DFT results

rhombohedral Al6Ge5 (R-3c, rhombohedral)
functional: Boltzmann equation in the hybrid HSE06
HSE06 BTE fraction of phonon thermal conductivity arising from intermode tunneling at room temperature: 4.33 %
ratio of largest to smallest principal lattice thermal conductivity at room temperature from the phonon Boltzmann equation at the HSE06 level: 1.16
lattice thermal conductivity along the least conductive direction at room temperature (BTE, HSE06): 6.07 W/(m K)
mode-averaged phonon linewidth normalized by frequency at room temperature with the HSE06 hybrid functional: 2.0 %
mean phonon thermal conductivity at room temperature from Boltzmann transport with the HSE06 hybrid functional: 6.39 W/(m K)

trigonal LiYZnAs2 (P3m1, trigonal)
functional: r2SCAN
theoretical minimum direct band gap: 1.31 eV

L12 Fe3Pt (Pm-3m)
functional: r2SCAN
E_form: -0.15 eV per atom

WSe2 (C2/m), (100) surface
functional: r2SCAN+rVV10
electron work function: 5.23 eV
measured: WSe2 (phase not stated): work function 4.45 eV (effective work function of 2D material layer, surface not stated clean, KPFM)

rhombohedral Y3MnNi8 (R3m, rhombohedral)
functional: r2SCAN
volume: 14.3 Å³/atom

rhombohedral PbSnS2 (R3m, rhombohedral), wavelength: 248
functional: HSE06 with independent particles, at long wavelengths
long-wavelength refractive index (HSE06-IPA): 3.88
static birefringence Δn (HSE06, IPA): 0.034

AlN (P63mc), temperature: 300, grain: 20
functional: Boltzmann equation in PET-MAD, on a structure that the potential relaxed and DFT didn't
average lattice thermal conductivity at room temperature for a grain size of 20 nm (BTE, machine-learning potential): 35.97 W/(m K)

monoclinic BaWO3F2 (P21, monoclinic), gap: HSE06, wavelength: 355, thickness: 500
functional: r2SCAN with independent particles and HSE06's gap, at long wavelengths
n(0) (IPA): 1.79
static birefringence Δn (IPA): 0.119

monoclinic Ra2PdV2O8 (C2/m, monoclinic)
functional: r2SCAN
net magnetic moment μ: 0.00 Bohr magnetons per atom

tetragonal Be2NiSiSe4 (I-4, tetragonal)
functional: r2SCAN
modulus of rigidity (G): 45 GPa
modulus of elasticity in tension: 113 GPa

monoclinic Sc8Hf3TaN12 (C2, monoclinic)
functional: r2SCAN+DMFT at 600 K with no U on the anions, paramagnetic, from the conductivity under 0.5 eV
DMFT plasma energy from the partial conductivity sum rule with a cutoff of 0.5 eV: 5.64 eV

monoclinic LiDy2TaO6 (P21/c, monoclinic), gap: G0W0
functional: the Bethe-Salpeter equation (on r2SCAN's bands, from G0W0's gap)
remark: 4f levels left out
theoretical excitation energy of the lowest bright exciton (using the G0W0 quasiparticle gap): 5.49 eV